Calculated properties

Q: What does DFT (PBEsol) give for the (010) surface of CsO3 (P21/c) (9.0 Å film)?
A: The mean distance to the nearest neighbour is 1.758 Å, the distance between the film's outermost nuclei is 7.089 Å and the shortest distance between two atoms is 1.317 Å.

Q: What does DFT (PBEsol) give for a (100)-oriented film of CaIr₂GaSi (thickness t ≈ 8 Å (ordered-cell indices), La substitution at the outermost Ca sites)?
A: The mean distance to the nearest neighbour is 2.515 Å, the height between the outermost atoms is 6.403 Å and the distance from a replaced site to the nearest atom of the rest of the film is 3.034 Å.

Task: estimate the DFT (PBEsol) result for a (101)-oriented film of BaCaAsF (thickness t ≈ 8 Å (ordered-cell indices), Pb substitution at the outermost Ca sites).
Answer: mean distance to the nearest neighbour 2.705 Å, height between the outermost atoms 8.061 Å and distance from a replaced site to the nearest atom of the rest of the film 2.912 Å

Task: estimate the DFT (r2SCAN) result for the (10-10) surface of PdSn (P63/mmc) (7.1 Å film).
Answer: mean distance to the nearest neighbour 2.666 Å, distance between the film's outermost nuclei 5.473 Å and shortest distance between two atoms 2.658 Å

Task: estimate the DFT (r2SCAN) result for the (112̄0) surface plane of In₄GaAs₃Sb₂ (R3m) (d_slab = 4.4 Å).
Answer: mean distance to the nearest neighbour 2.585 Å, distance between the film's outermost nuclei 3.178 Å and shortest distance between two atoms 2.398 Å

Task: estimate the DFT (PBEsol) result for a (112̄0)-oriented film of ordered W₀.₅Mo₀.₅Ge (around 10 angstroms thick, outermost germanium swapped out for silicon).
Answer: mean distance to the nearest neighbour 2.484 Å, height between the outermost atoms 7.715 Å and distance from a replaced site to the nearest atom of the rest of the film 2.408 Å

Task: estimate the DFT (PBEsol) result for a (100)-oriented film of Pd₈SbTe₂ (thickness t ≈ 7 Å (ordered-cell indices), S substitution at the outermost Te sites).
Answer: mean distance to the nearest neighbour 2.424 Å, height between the outermost atoms 4.921 Å and distance from a replaced site to the nearest atom of the rest of the film 2.304 Å

Q: What does DFT (r2SCAN) give for the (110) surface plane of sphalerite zinc telluride (d_slab = 12.8 Å)?
A: The mean distance to the nearest neighbour is 2.611 Å, the distance between the film's outermost nuclei is 11.21 Å and the shortest distance between two atoms is 2.585 Å.